Calculations on LaBi$_2$O$_4$I (P4/mmm) with MS2 yield a ΔH$_f$ of -2.04 eV atom⁻¹.